Simulation summary

orthorhombic La<sub>3</sub>Ge<sub>7</sub> [Cmmm, orthorhombic] by DFT-r2SCAN → plasma frequency 3.76 eV, root mean square (RMS) electron velocity on the Fermi surface 5.45 ×10⁵ m/s, ρλ 21.0 ×10⁻¹⁶ Ω m², lowest plasma frequency ω<sub>p</sub> 2.29 eV, ω<sub>p</sub>,max 4.38 eV, ρλ product along the best axis 15.2 ×10⁻¹⁶ Ω m²